Q: What does MACE-MPA-0 (machine-learned potential) give for ZrNbF6 [Fm-3m]?
A: The bulk modulus is 77 GPa.

Task: estimate the DFT (PBEsol) result for NbWC [P3m1].
Answer: bulk modulus 282 GPa

Task: estimate the PET-MAD-S 1.6 (machine-learned potential) result for In2PtLi [Fm-3m].
Answer: bulk modulus 87 GPa

Q: What does DFT (PBEsol) give for cubic CsGeCl3 [Pm-3m]?
A: The bulk modulus is 32 GPa.